| Crystal | System | Theory | Remark | Activation energy from the adsorbed reactant [eV] | ETS − E(gas-phase reactant) [eV] |
|---|---|---|---|---|---|
| reaction Ru(chd)(CO)3* → Ru(CO)3* + chd* on Al-terminated RuAl(100) precovered with 16.1 H per nm² | 1.61 nm² cell, chd: 1,3-cyclohexadiene | rev-vdW-DF2 | this method missed its lab check on clean surfaces' barriers; a lower path may have been missed; only an estimate, as no saddle converged | 1.30 | -0.78 |